Calculated properties

Si(111) covered by 1 ML H (one per top Si atom), etch step (*Si)GeI3 + HF(g) → *SiH + GeI3F(g) (HF breaking the last Ge-Si back bond), 1.15 nm² cell | r2SCAN+rVV10 | zero-point correction to the activation barrier (from the adsorbed state): -0.15 eV | zero-point correction to the transition-state energy (relative to the separated reactants): -0.11 eV | zero-point correction to the adsorption energy before reaction: 0.04 eV | zero-point correction to the reaction energy (from the separated reactants to the separated products): 0.00 eV
hydroxylated (0001) surface of α-quartz SiO2 with 9.7 geminal Si-OH groups per nm², etch step (*O)SiF3 + PF5(g) → *OPF4 + SiF4(g) (PF5 breaking the last Si-O back bond; once the site has reacted with 1 HF), 1.44 nm² cell | r2SCAN+rVV10 (remark: the saddle covers only part of the step) | zero-point correction to the activation barrier (from the adsorbed state): 0.02 eV | zero-point correction to the transition-state energy (relative to the separated reactants): 0.05 eV
4H-SiC(000-1) with single-bilayer steps and hydrogen passivation everywhere but the reaction site, reaction SiHCl3(g) → SiCl3* + H* (dissociative adsorption; SiCl3 goes to the C atom and H to the Si atom) at an atom of a step's edge and a top atom bonded to it (bare Si and bare C), 2.62 nm² cell | r2SCAN+rVV10 | zero-point correction to the activation barrier (from the adsorbed state): -0.02 eV | zero-point correction to the transition-state energy (relative to the separated reactants): 0.00 eV | zero-point correction to the adsorption energy before reaction: 0.02 eV | zero-point correction to the reaction energy (from the separated reactants to the product): 0.05 eV
otherwise bare Ge(001)-(2×1), reaction SiH3* → SiH2* + H* (decomposition of an adsorbed fragment; the group's H moves to a surface Ge atom that is bonded to its site, and its Si atom bonds to a surface Ge atom that is bonded to its site) at neighbouring atoms of two dimers in one row (Ge-SiH3 and Ge-H), 2.56 nm² cell | r2SCAN+rVV10 | zero-point correction to the activation barrier: -0.06 eV
otherwise passivated Si(110):H surface, reaction Si2H5* + H* → SiH2* + SiH4(g) (elimination from an adsorbed fragment; the group's SiH3 leaves with the other site's H, and its Si atom bonds to that site) at two bonded surface atoms (Ge-Si2H5 and Ge-H), 1.25 nm² cell | r2SCAN+rVV10 | zero-point correction to the activation barrier: -0.08 eV | zero-point correction to the reaction energy (to the separated products): -0.04 eV